compound, symmetry, system, theory, result
rhombohedral AlAgSSe, R3m, -, r2SCAN+D3(BJ), lowest optical phonon frequency at Γ (imaginary shown as negative) 42.21 cm⁻¹
Nowotny–Juza ZnLiN, -, -, vdW-DF-C09, lowest optical phonon frequency at Γ (imaginary shown as negative) 397.6 cm⁻¹
tetragonal hafnium zirconium oxide (HfZrO4), P-4m2, -, DFT (PBEsol), lowest optical phonon frequency at Γ (imaginary shown as negative) 98.34 cm⁻¹; average high-frequency dielectric constant 5.365
rhombohedral lead iron zirconium oxide (PbFe2ZrO6), R3, -, PET-OMat-S (machine-learned potential), lowest optical phonon frequency at Γ (imaginary shown as negative) 85.06 cm⁻¹
tetragonal YAg2 intermetallic, I4/mmm, +2.25% shear deformation between [110] and [001], DFT (PBE), lowest optical phonon frequency at Γ (imaginary shown as negative) 98.33 cm⁻¹
trigonal Hg3Cd3S5Se, P3m1, -, Stillinger-Weber (force field), lowest optical phonon frequency at Γ (imaginary shown as negative) 31.80 cm⁻¹
SnSiO4, F-43m, -, rigid-ion Morse (force field), lowest optical phonon frequency at Γ (imaginary shown as negative) 76.63 cm⁻¹
rutile TiO2, P42/mnm, (001) in-plane biaxial strain of -3%, PET-OMat-S (machine-learned potential), lowest optical phonon frequency at Γ (imaginary shown as negative) -81.24 cm⁻¹
trigonal Ge3Si5, P3m1, "under biaxial strain of -1.5% in the (0001) plane, other dimensions fixed", GFN1-xTB (tight binding), lowest optical phonon frequency at Γ (imaginary shown as negative) 51.50 cm⁻¹
Ge2HfZrO6, R3m, -, SevenNet-0 (machine-learned potential), lowest optical phonon frequency at Γ (imaginary shown as negative) 71.49 cm⁻¹
tetragonal Ge3Si, P-4m2, (100) in-plane biaxial strain of -1%, rVV10, lowest optical phonon frequency at Γ (imaginary shown as negative) 82.13 cm⁻¹
monoclinic strontium rhodium niobium oxide (Sr4RhNbO8), C2/m, -, MACE-MPA-0 (machine-learned potential), lowest optical phonon frequency at Γ (imaginary shown as negative) 56.43 cm⁻¹
C15 V2Ta, -, (001) in-plane biaxial strain of +3.6%, DFT (r2SCAN), lowest optical phonon frequency at Γ (imaginary shown as negative) 119.6 cm⁻¹
tetragonal platinum nickel silicide (PtNiSi2), P4mm, -, PET-OMat-S (machine-learned potential), lowest optical phonon frequency at Γ (imaginary shown as negative) 119.3 cm⁻¹
SbBN2, R3, -, MACE-MPA-0+D3(BJ) (machine-learned potential), lowest optical phonon frequency at Γ (imaginary shown as negative) -47.34 cm⁻¹
tetrataenite (FeNi), -, (001) in-plane biaxial strain of +0.5%, PET-OMat-S (machine-learned potential), lowest optical phonon frequency at Γ (imaginary shown as negative) 203.8 cm⁻¹
ScInO3, Cc, -, MACE-MPA-0 (machine-learned potential), lowest optical phonon frequency at Γ (imaginary shown as negative) 89.25 cm⁻¹
hexagonal Ge5C, P-62m, -, DFT (PBE), lowest optical phonon frequency at Γ (imaginary shown as negative) 60.18 cm⁻¹
tetragonal PtCu2 intermetallic, I4/mmm, -, DFT (PBE), lowest optical phonon frequency at Γ (imaginary shown as negative) 136.3 cm⁻¹
In2PSb, P3m1, -, RPBE, lowest optical phonon frequency at Γ (imaginary shown as negative) 40.09 cm⁻¹
trigonal Ti3CN2, P-3m1, (0001) in-plane biaxial strain of +1.5%, DFT (r2SCAN), lowest optical phonon frequency at Γ (imaginary shown as negative) 161.3 cm⁻¹
monoclinic vanadium chromium silicide (VCrSi2), P21, -, vdW-DF, lowest optical phonon frequency at Γ (imaginary shown as negative) 147.1 cm⁻¹
Zr3Mo3C2N4, P3m1, -, PET-MAD-S 1.6 (machine-learned potential), lowest optical phonon frequency at Γ (imaginary shown as negative) 77.74 cm⁻¹
cubic perovskite HfSrS3, -, -, MACE-MPA-0 (machine-learned potential), lowest optical phonon frequency at Γ (imaginary shown as negative) -59.72 cm⁻¹